Calculated properties

Calculations on a Ga atom (bonded to 5 O; 3.95 Å from the defect) at an O vacancy (charge 0; the missing O was bonded to 1 Ga and 2 Zn; nearest metals Zn at 1.8 Å, Zn at 2.4 Å, Ga at 3.5 Å, Zn at 3.6 Å and Zn at 3.6 Å) in InGaZnO4 with an amorphous structure with HSE06 on r2SCAN geometries (remark: such values missed their lab check; a learned potential made the glass; it may ionize in a larger cell; includes a lasting rearrangement of the glass; the sign means little, as η is near 1) yield a ⁷¹Ga quadrupole coupling constant (C_Q) of 14.7 MHz.

With r2SCAN meta-GGA, we obtain for a Ga atom (bonded to 4 O at 1.79 to 1.97 Å) in Ga2O3 with an amorphous structure (pristine, quenched model 2) (remark: such values missed their lab check; a learned potential made the glass) a ⁷¹Ga quadrupole coupling constant (C_Q) of 35.0 MHz and an electric field gradient asymmetry parameter of 0.18.